crystal & symmetry & experiment & theory & result \\
\hline
As16Ba12Na15Rh & P1 & - & r2SCAN+rVV10 & calculated density 4.58 g/cm³; energy above the convex hull of competing phases 46 meV/atom; cohesive energy of the solid 3.18 eV per atom; electronic density of states at the Fermi level N(EF) 0.08 per eV per atom \\
Bi2O5Ti & Cmc2_1 & - & r2SCAN+rVV10 & calculated density 7.54 g/cm³; energy above the convex hull of competing phases 32 meV/atom; cohesive energy of the solid 5.15 eV per atom \\
SeTeTi & P2_1/m & SeTeTi (CdI2 type, P-3m1): density 5.79 g/cm³ (X-ray diffraction) & r2SCAN+D4 & calculated density 5.50 g/cm³; energy above the convex hull of competing phases 11 meV/atom; electronic density of states at the Fermi level N(EF) 0.25 per eV per atom \\
CuGaMg2Te4 & I-42m & - & r2SCAN+rVV10 & calculated density 4.78 g/cm³; energy above the convex hull of competing phases 41 meV/atom; cohesive energy of the solid 3.24 eV per atom \\
KTl & P6_3/mmc & - & optB86b-vdW & calculated density 5.33 g/cm³; energy above the convex hull of competing phases 36 meV/atom; electronic density of states at the Fermi level N(EF) 0.25 per eV per atom \\
FeO6Sr2Ta & C2/m & - & r2SCAN+rVV10 & calculated density 6.80 g/cm³; energy above the convex hull of competing phases -42 meV/atom; cohesive energy of the solid 6.41 eV per atom \\
AlCHfTa & P-6m2 & - & DFT-r2SCAN & calculated density 10.85 g/cm³; energy above the convex hull of competing phases 33 meV/atom; cohesive energy of the solid 7.07 eV per atom; electronic density of states at the Fermi level N(EF) 0.33 per eV per atom \\
Ca6NPt2 & C2/m & - & DFT-r2SCAN & calculated density 4.67 g/cm³; energy above the convex hull of competing phases 81 meV/atom; cohesive energy of the solid 3.95 eV per atom; electronic density of states at the Fermi level N(EF) 0.49 per eV per atom \\
MgS4Sc2 & Fd-3m & - & r2SCAN+rVV10 & calculated density 2.68 g/cm³; energy above the convex hull of competing phases -6 meV/atom; cohesive energy of the solid 5.29 eV per atom \\
Ba2Li6Mg & C2/m & - & r2SCAN+rVV10 & calculated density 2.04 g/cm³; energy above the convex hull of competing phases 26 meV/atom; cohesive energy of the solid 1.77 eV per atom; electronic density of states at the Fermi level N(EF) 0.59 per eV per atom \\
BIn15Sb16 & Cm & - & r2SCAN+rVV10 & calculated density 5.72 g/cm³; energy above the convex hull of competing phases 61 meV/atom; cohesive energy of the solid 2.95 eV per atom \\
MgZr7Ta8C16 & P-1 & - & DFT-r2SCAN & calculated density 10.03 g/cm³; energy above the convex hull of competing phases 15 meV/atom; cohesive energy of the solid 7.91 eV per atom; electronic density of states at the Fermi level N(EF) 0.22 per eV per atom \\
Cu4GaY & Cmmm & - & DFT-r2SCAN & calculated density 7.63 g/cm³; energy above the convex hull of competing phases -10 meV/atom; cohesive energy of the solid 4.08 eV per atom; electronic density of states at the Fermi level N(EF) 0.43 per eV per atom \\
Cr4GaNi15 & I4/m & - & DFT-r2SCAN & calculated density 8.77 g/cm³; energy above the convex hull of competing phases 29 meV/atom; cohesive energy of the solid 4.36 eV per atom; electronic density of states at the Fermi level N(EF) 0.93 per eV per atom \\
CaF6Si & R-3 & CaF6Si (phase not stated): density 2.66 g/cm³ (291 K) & DFT-r2SCAN & calculated density 2.80 g/cm³; energy above the convex hull of competing phases -65 meV/atom; cohesive energy of the solid 5.27 eV per atom \\
Cu5Ga7Mg & Imm2 & - & DFT-r2SCAN & calculated density 7.29 g/cm³; energy above the convex hull of competing phases 62 meV/atom; cohesive energy of the solid 3.24 eV per atom; electronic density of states at the Fermi level N(EF) 0.25 per eV per atom \\
Cs2I6O18Pt & R-3 & - & DFT-r2SCAN & calculated density 5.43 g/cm³; energy above the convex hull of competing phases -13 meV/atom; cohesive energy of the solid 3.02 eV per atom \\
N2NaTa & I-42d & - & DFT-r2SCAN & calculated density 6.17 g/cm³; energy above the convex hull of competing phases 33 meV/atom; cohesive energy of the solid 5.74 eV per atom \\
F3Mg3N & Pm-3m & density 3.18 g/cm³ (cubic, X-ray density, powder X-ray diffraction) & DFT-r2SCAN & calculated density 3.24 g/cm³; energy above the convex hull of competing phases -15 meV/atom; cohesive energy of the solid 4.61 eV per atom \\
Ti2Nb2C3 & R-3m & - & DFT-r2SCAN & calculated density 6.35 g/cm³; energy above the convex hull of competing phases -4 meV/atom; cohesive energy of the solid 7.26 eV per atom; electronic density of states at the Fermi level N(EF) 0.22 per eV per atom \\
Cu2O15V6 & P-1 & - & DFT-r2SCAN & calculated density 4.20 g/cm³; energy above the convex hull of competing phases -7 meV/atom; cohesive energy of the solid 5.70 eV per atom; electronic density of states at the Fermi level N(EF) 0.16 per eV per atom \\
MnCo3Ge2 & P-3m1 & - & DFT-r2SCAN & calculated density 8.90 g/cm³; energy above the convex hull of competing phases 30 meV/atom; cohesive energy of the solid 4.37 eV per atom; electronic density of states at the Fermi level N(EF) 0.28 per eV per atom \\
CrB-type GeY & - & - & DFT-r2SCAN & calculated density 5.90 g/cm³; cohesive energy of the solid 4.98 eV per atom; electronic density of states at the Fermi level N(EF) 0.444 per eV per atom \\
Cu4SbP10 & R3m & - & DFT-r2SCAN & calculated density 4.21 g/cm³; energy above the convex hull of competing phases 25 meV/atom; cohesive energy of the solid 3.59 eV per atom; electronic density of states at the Fermi level N(EF) 0.20 per eV per atom \\
HfNTa2 & P4/nmm & - & DFT (LDA) & calculated density 15.91 g/cm³; energy above the convex hull of competing phases 53 meV/atom; electronic density of states at the Fermi level N(EF) 0.57 per eV per atom \\
Al6Co5Li & Cmmm & - & DFT-r2SCAN & calculated density 5.50 g/cm³; energy above the convex hull of competing phases 35 meV/atom; cohesive energy of the solid 4.34 eV per atom; electronic density of states at the Fermi level N(EF) 0.34 per eV per atom \\
AlCo28 & I-43m & - & DFT-r2SCAN & calculated density 8.79 g/cm³; cohesive energy of the solid 4.68 eV per atom; electronic density of states at the Fermi level N(EF) 0.62 per eV per atom \\
LaMg10Pd2 & Fmmm & - & DFT-r2SCAN & calculated density 3.47 g/cm³; energy above the convex hull of competing phases 39 meV/atom; cohesive energy of the solid 2.52 eV per atom; electronic density of states at the Fermi level N(EF) 0.49 per eV per atom \\
HfO4Zr & P2_1 & - & DFT-r2SCAN & calculated density 8.20 g/cm³; energy above the convex hull of competing phases 19 meV/atom; cohesive energy of the solid 7.66 eV per atom \\
Sr2Ru3O10 & P-1 & - & DFT-r2SCAN & calculated density 5.33 g/cm³; energy above the convex hull of competing phases 80 meV/atom; cohesive energy of the solid 5.04 eV per atom \\
O64Sc15Ta16Tl & C2 & - & DFT-r2SCAN & calculated density 7.08 g/cm³; energy above the convex hull of competing phases 2 meV/atom; cohesive energy of the solid 7.27 eV per atom \\
Cd2PSb3Sn2 & C2 & - & r2SCAN+rVV10 & calculated density 5.60 g/cm³; energy above the convex hull of competing phases 17 meV/atom; cohesive energy of the solid 2.75 eV per atom \\